Calculations on the reaction Al(iBu)3 → Al(iBu)2* + iBu* (Al(iBu)3 = triisobutylaluminium) on Cu (111), bare (simulation cell cross-section 1.48 nm²) with r2SCAN+rVV10 yield a dTS(Al–C) of the bond cleaved in the reaction of 3.03 Å and a lower limit of the transition-state imaginary frequency of 84 cm^-1.